DFT results

HSE run on cubic Tm2O3 in Ia-3, (110) slab, top layer TmO2, then O, 2 Tm, O, TmO2, Tm, 3 O, 2 Tm, 3 O, Tm, TmO2, O, 2 Tm, O, TmO2, Tm and 3 O, from the bulk band edges (remark: 4f levels left out) finished: conduction band minimum below the vacuum level = 0.50 eV
r²SCAN run on orthorhombic Fe2SrOS2 in Pmmn, (031) slab, top layer half a layer of O, then 2 S, from the bulk band edges finished: conduction band minimum below the vacuum level = 4.02 eV